Simulation summary

AcGaO3 (actinium gallium oxide) (space group Pm-3m) by r2SCAN -> occupation n_5f per Ac atom 0.4, centre of gravity of the occupied Ac 5f states with respect to the top of the valence band -1.98 eV, occupation n_2p per O atom 4.8, centre of gravity of the occupied O 2p states with respect to the top of the valence band -1.73 eV